DFT results

| Crystal | System | Method | Remark | E_a,des of the gaseous product at 250 °C (Arrhenius) [eV] | log10 k_des (k_des in s⁻¹) for the gaseous product at 250 °C |
|---|---|---|---|---|---|
| monoclinic HfO2(-111) chlorinated to 2.3 Cl/nm² at terminal sites and 6.9 Cl/nm² at bridging sites | reaction Mo(CO)6 → Mo(CO)5* + CO, in-plane cell area 1.31 nm², pressure of the gas 10 Pa | transition-state theory on HSE06-D3(BJ)//r2SCAN+rVV10 | not checked against measurements; includes the strain of a crowded layer | 0.11 | 12.5 |